Q: What does HSE06 give for the Os_Al defect in wurtzite AlN (charge +2, spin 1/2, about Cs symmetry, nucleus: Al with 4 N at 1.86 to 1.95 Å, 3.24 Å from the atom with the most spin, mean of 2 alike) (remark: the isotropic part lacks core polarization)?
A: The smallest-magnitude principal component of A(²⁷Al) is 7.74 MHz, the principal ²⁷Al hyperfine coupling of second-largest magnitude is 8.11 MHz and the largest-magnitude principal component of A(²⁷Al) is 11.9 MHz.

Task: estimate the HSE06 result for the Hf_Al-Hᵢ complex in alpha-Al₂O₃ (charge -1, spin 1/2, about C1 symmetry, nucleus: Al with 6 O at 1.84 to 2.00 Å, 3.45 Å from the atom with the most spin) (remark: the isotropic part lacks core polarization).
Answer: smallest-magnitude principal component of A(²⁷Al) 12.6 MHz, principal ²⁷Al hyperfine coupling of second-largest magnitude 13.0 MHz and largest-magnitude principal component of A(²⁷Al) 14.9 MHz

Q: What does HSE06 give for the Al_Si-Cl_C complex in 4H-SiC (4H polytype, charge -1, spin 1/2, on the hexagonal site of C and the quasi-cubic site of Si, about C1 symmetry, nucleus: Al with 3 C at 1.92 to 1.93 Å and 1 Cl at 2.25 Å, part of the defect, 3.8 Å from the atom with the most spin) (remark: the isotropic part lacks core polarization)?
A: The smallest-magnitude principal component of A(²⁷Al) is 0.08 MHz, the principal ²⁷Al hyperfine coupling of second-largest magnitude is 0.09 MHz and the largest-magnitude principal component of A(²⁷Al) is 0.55 MHz.

Task: estimate the HSE06 result for the Al_Mg-V_Mg complex in periclase (MgO) (charge +1, spin 1, about C2v symmetry, nucleus: Al with 6 O at 1.91 to 2.05 Å, part of the defect, 3.58 Å from the atom with the most spin) (remark: the isotropic part lacks core polarization).
Answer: smallest-magnitude principal component of A(²⁷Al) -0.46 MHz, principal ²⁷Al hyperfine coupling of second-largest magnitude -0.95 MHz and largest-magnitude principal component of A(²⁷Al) -1.25 MHz

Q: What does HSE06 give for Al on Zr's site next to Ga on Hf's site in HfZrO4 (Pc) (polar orthorhombic phase, Hf and Zr in alternate (001) planes, charge -1, spin 1/2, about C1 symmetry, nucleus: Al with 6 O at 1.92 to 2.00 Å, part of the defect, 1.95 Å from the atom with the most spin) (remark: this charge is never the stable one; the isotropic part lacks core polarization)?
A: The smallest-magnitude principal component of A(²⁷Al) is -22.4 MHz, the principal ²⁷Al hyperfine coupling of second-largest magnitude is -25.4 MHz and the largest-magnitude principal component of A(²⁷Al) is -25.7 MHz.